DFT results

Within MS-B86bl, InGaP2 [C2/m] is found to have a density of states within about 0.4 eV of the Fermi level of 0.480 states/eV per atom.
Within GGA-PBEsol, Ca3AlO [Pm-3m] (+1% uniaxial strain along [110], other dimensions held) (remark: without LO-TO splitting) is found to have a highest zone-center phonon frequency of 280 cm⁻¹.
Within rev-vdW-DF2, gamma-Ge3N4 is found to have a calculated band gap of 1.8 eV.
Ti3Mo2Ni [P4/mmm] (on the lattice of Ti3Mo2Al) was studied in r²SCAN, where its resistivity at 300 K equals 49 μΩ cm.
Sc2InAlN4 [P2/m] (+2.4% uniaxial strain along [100]) was studied in mBJ, where its calculated smallest direct gap equals 2.445 eV.
Hf2Ag [I4/mmm] was studied in HISS, where its density of states within about 0.2 eV of the Fermi level equals 0.266 states/eV per atom and its mean Fermi velocity equals 6.429 10⁵ m/s.
InGaAl6N8 [P3m1] was studied in HSE, where its calculated band gap equals 2.3 eV.
Within MACE-MPA-0 (machine-learned potential), Cd3ZnSe3Te [Cm] (-0.75% uniaxial strain along [100]) is found to have an energy relative to the unstrained cell of 0.233 meV/atom and a uniaxial stress, positive in tension of -0.330 GPa.